[HSEsol] In15RhTe8S16 (space group Cm), spin-restricted: formation energy = -0.53 eV/atom
[r2SCAN+U] Ca4MnO5 (space group R-3m): formation energy = -3.01 eV/atom
[r2SCAN] Sc4NiCu (space group F-43m): formation energy = -0.26 eV/atom
[r2SCAN] Gd2CF2 (space group P-3m1): formation energy = -2.59 eV/atom
[r2SCAN+rVV10] Gd2NCl2 (space group P-3m1): formation energy = -2.25 eV/atom
[HSE06] BaV4O9 (space group P2/c): formation energy = -2.75 eV/atom
[PBEsol] Ru63Cu (space group Fmm2): formation energy = 0.02 eV/atom
[PBE0] Zr7Mo(P2O7)8 (space group P-1): formation energy = -2.72 eV/atom